compound & system & functional & remark & result \\
\hline
bare tungsten(110) & reaction Mo(cht)(CO)3 → C10H7MoO3* + H* (by C-H scission; Mo(cht)(CO)3 = tricarbonyl(cycloheptatriene)molybdenum) at a full inhibitor layer of 3-hexyne (bound by hexyne → C6H9* + ½ H2; 3.4 per nm²), at a gas pressure of 10 Pa, in a 1.48 nm² simulation cell & transition-state theory on rev-vdW-DF2//r2SCAN+rVV10 & not checked against measurements; from a constrained structure, not a true saddle; the top may be a constrained point on the way into the layer; with estimated vibrations & Arrhenius activation energy of the reaction from the adsorbed state (250 °C) 2.84 eV; log10 of the rate constant of the reaction from the adsorbed state in s⁻¹ (250 °C) -18.0; log10 of the reverse rate constant in s⁻¹ (250 °C) 8.7; log10 of the reaction probability per collision (250 °C) -32.0 \\
bare Ru(0001) & reaction Hf(NMe2)4 → C8H23HfN4* + H* (by C-H scission; Hf(NMe2)4 = tetrakis(dimethylamido)hafnium) at a full inhibitor layer of butylsilane (bound by SiH3(nBu) → SiC4H10* + H2; 6.3 per nm²), less one molecule per cell,, 1.57 nm² cell, gas at 10 Pa & transition-state theory on r2SCAN+rVV10 & not checked against measurements; a surface atom is drawn up, over an unknown barrier; from a constrained structure, not a true saddle; the reference layer relaxed to a lower form; with estimated vibrations & Arrhenius activation energy of the reaction from the adsorbed state (250 °C) 5.43 eV; log10 of the prefactor of the reaction from the adsorbed state in s⁻¹ (250 °C) 8.6; log10 of the rate constant of the reaction from the adsorbed state in s⁻¹ (250 °C) -43.7; log10 of the reaction probability per collision (250 °C) -57.8 \\
Si$_{0.5}$Ge$_{0.5}$(100) terminated with OH on the Si atom and H on the Ge atom of every dimer, on alternate sides of the row & reaction O-H* + MoO2Cl2 → O-MoO2Cl* + HCl at a full inhibitor layer of (dimethylamino)trimethylsilane (bound by SiMe3(NMe2) + H* → SiC3H9* + C2H7N; 3.3 per nm²), less one molecule per cell,, at a gas pressure of 10 Pa, in a 1.22 nm² simulation cell & transition-state theory on r2SCAN+rVV10 & not checked against measurements; one random arrangement of the alloy; with estimated vibrations & Arrhenius activation energy of the reaction from the adsorbed state (400 °C) 0.72 eV; log10 of the prefactor of the reaction from the adsorbed state in s⁻¹ (400 °C) 13.2; log10 of the rate constant of the reaction from the adsorbed state in s⁻¹ (400 °C) 7.8; log10 of the reverse rate constant in s⁻¹ (400 °C) 10.8; log10 of the reaction probability per collision (400 °C) -3.9 \\
OH-terminated monoclinic HfO$_{2}$(-111) (2.3 terminal and 2.3 bridging OH nm⁻²) & reaction O-H* + MoCl5 → O-MoCl4* + HCl at a full inhibitor layer of (dimethylamino)trimethylsilane (bound by SiMe3(NMe2) + H* → SiC3H9* + C2H7N; 3.1 per nm²), less one molecule per cell,, at a gas pressure of 10 Pa, in a 1.31 nm² simulation cell & transition-state theory on HSE06-D3(BJ)//r2SCAN+rVV10 & not checked against measurements; from a constrained structure, not a true saddle; the reference layer relaxed to a lower form; with estimated vibrations & Arrhenius activation energy of the reaction from the adsorbed state (400 °C) 0.60 eV; log10 of the rate constant of the reaction from the adsorbed state in s⁻¹ (400 °C) 10.5; log10 of the reaction probability per collision (400 °C) 0.0 \\
a-Si$_{3}$N$_{4}$ slab terminated by NH$_{2}$ (4.3 nm⁻²) and NH (4.3 nm⁻²) & reaction N-H* + Ru(tmm)(CO)3 → N-Ru(CO)3(tmm·H)* (Ru(tmm)(CO)3 = tricarbonyl(trimethylenemethane)ruthenium) at a full inhibitor layer of pinacolborane (bound by HBpin + H* → BC6H12O2* + H2; 1.7 per nm²), at a gas pressure of 10 Pa, in a 1.16 nm² simulation cell & transition-state theory on ωB97M-V//r2SCAN+rVV10 & not checked against measurements; its edge-sharing tetrahedra may be unusually reactive; one patch of a glass that a learned potential made; the slab has a lower form; with estimated vibrations & Arrhenius activation energy of the reaction from the adsorbed state (250 °C) 1.45 eV; log10 of the rate constant of the reaction from the adsorbed state in s⁻¹ (250 °C) -0.8; log10 of the reverse rate constant in s⁻¹ (250 °C) 5.9; log10 of the forward rate per site in s⁻¹, ignoring the reverse reaction (250 °C) -9.0 \\
clean, unfunctionalized surface of amorphous Al$_{2}$O$_{3}$ & reaction [C6H6N]* + Ru(tmm)(CO)3 → [C6H6N]Ru(tmm)(CO)2* + CO (Ru(tmm)(CO)3 = tricarbonyl(trimethylenemethane)ruthenium) at a full inhibitor layer of aniline (bound by aniline → C6H6N* + H*; 2.7 per nm²), at a gas pressure of 10 Pa, in a 1.11 nm² simulation cell & transition-state theory on optB88-vdW//r2SCAN+rVV10 & not checked against measurements; an unconfirmed saddle; one patch of a glass that a learned potential made; with estimated vibrations & Arrhenius activation energy of the reaction from the adsorbed state (250 °C) 2.14 eV; log10 of the rate constant of the reaction from the adsorbed state in s⁻¹ (250 °C) -6.5; log10 of the reverse rate constant in s⁻¹ (250 °C) 7.6; log10 of the reaction probability per collision (250 °C) -13.3 \\
amorphous SiO$_{2}$ (4.1 OH per nm²) after chemisorption of Mo(PhEt)2 as O-Mo(PhEt)(PhEt·H)* at O-H* sites, with no ligand released & reaction Mo(PhEt)(PhEt·H)* + H2 → MoH(PhEt)(PhEt·H)* + H* (with that H on an atom that held the fragment, and then MoC16H22 leaves to the gas), at a gas pressure of 10 Pa, in a 1.45 nm² simulation cell & transition-state theory on ωB97M-V//r2SCAN+rVV10 & not checked against measurements; a lower path may exist; an approximate top, which may be no true saddle; one patch of a glass that a learned potential made; the precursor's own reaction is doubtful; the saddle covers only part of the step; the slab has a lower form & Arrhenius activation energy of the reaction from the adsorbed state (250 °C) 1.01 eV; log10 of the rate constant of the reaction from the adsorbed state in s⁻¹ (250 °C) 1.4; log10 of the reverse rate constant in s⁻¹ (250 °C) 4.6; log10 of the reaction probability per collision (250 °C) -11.4 \\
bare copper(110) & reaction Ru(tmm)(CO)3 → Ru(tmm)(CO)2* + CO* (Ru(tmm)(CO)3 = tricarbonyl(trimethylenemethane)ruthenium) at a full inhibitor layer of aniline (bound by aniline → C6H6N* + ½ H2; 3.7 per nm²), less one molecule per cell,, at a gas pressure of 10 Pa, in a 1.08 nm² simulation cell & transition-state theory on optB88-vdW//r2SCAN+rVV10 & not checked against measurements; the inhibitors move aside, over an unknown barrier; the top may be a constrained point on the way into the layer; with estimated vibrations & Arrhenius activation energy of the reaction from the adsorbed state (250 °C) 0.89 eV; log10 of the rate constant of the reaction from the adsorbed state in s⁻¹ (250 °C) 3.9; log10 of the reverse rate constant in s⁻¹ (250 °C) 8.4; log10 of the forward rate per site in s⁻¹, ignoring the reverse reaction (250 °C) -2.3 \\
bare TiN(100) surface & reaction [C8H17O3P]H* + MoO2Cl2 → [C8H17O3P]MoOCl2(OH)* at a full inhibitor layer of octylphosphonic acid (bound by OctPO3H2 → PC8H18O3* + ½ H2; 5.0 per nm²), at a gas pressure of 10 Pa, in a 1.78 nm² simulation cell & transition-state theory on optB88-vdW//r2SCAN+rVV10 & not checked against measurements; from a constrained structure, not a true saddle; the top may be a constrained point on the way into the layer; the top may be too high; with estimated vibrations & Arrhenius activation energy of the reaction from the adsorbed state (400 °C) 0.52 eV; log10 of the rate constant of the reaction from the adsorbed state in s⁻¹ (400 °C) 8.1; log10 of the reverse rate constant in s⁻¹ (400 °C) 2.5; log10 of the forward rate per site in s⁻¹, ignoring the reverse reaction (400 °C) -1.5 \\
OH-terminated wz-CoO(0001), 5.7 bridge-bonded OH per nm², a model for cobalt's native oxide & reaction MoCl5 → MoCl4* + Cl* at a full inhibitor layer of butylphosphonic acid (bound by BuPO3H2 → PC4H10O3* + H*; 2.8 per nm²), less one molecule per cell,, at a gas pressure of 10 Pa, in a 1.40 nm² simulation cell & transition-state theory on optB88-vdW//r2SCAN+rVV10 & not checked against measurements; from a constrained structure, not a true saddle; its electronic state is in doubt; this method nearly closes the oxide's gap; with estimated vibrations & Arrhenius activation energy of the reaction from the adsorbed state (400 °C) 0.15 eV; log10 of the rate constant of the reaction from the adsorbed state in s⁻¹ (400 °C) 12.1; log10 of the forward rate per site in s⁻¹, ignoring the reverse reaction (400 °C) 4.1 \\
bare tetragonal W2N(001), of the β-Mo2N type & reaction HfCl4 → HfCl3* + Cl*, 1.46 nm² cell, gas at 10 Pa & transition-state theory on r2SCAN+rVV10 & this method missed its lab check on sticking probabilities; the slab has a lower form & Arrhenius activation energy of the reaction from the adsorbed state (250 °C) 0.83 eV; log10 of the prefactor of the reaction from the adsorbed state in s⁻¹ (250 °C) 13.2; log10 of the rate constant of the reaction from the adsorbed state in s⁻¹ (250 °C) 5.2; log10 of the forward rate per site in s⁻¹, ignoring the reverse reaction (250 °C) 4.1 \\
hydroxylated wurtzite ZnO(0001) (5.6 bridging OH/nm²) & reaction Ru(tmm)(CO)3 → RuC7H6O3* (in which the surface's O-H bond parts; Ru(tmm)(CO)3 = tricarbonyl(trimethylenemethane)ruthenium) at a full inhibitor layer of (dimethylamino)trimethylsilane (bound by SiMe3(NMe2) + H* → SiC3H9* + C2H7N; 2.8 per nm²), less one molecule per cell,, at a gas pressure of 10 Pa, in a 1.44 nm² simulation cell & transition-state theory on optB88-vdW//r2SCAN+rVV10 & not checked against measurements; the polar slab has an unscreened field; with estimated vibrations & Arrhenius activation energy of the reaction from the adsorbed state (250 °C) 0.73 eV; log10 of the rate constant of the reaction from the adsorbed state in s⁻¹ (250 °C) 4.9; log10 of the forward rate per site in s⁻¹, ignoring the reverse reaction (250 °C) 0.0 \\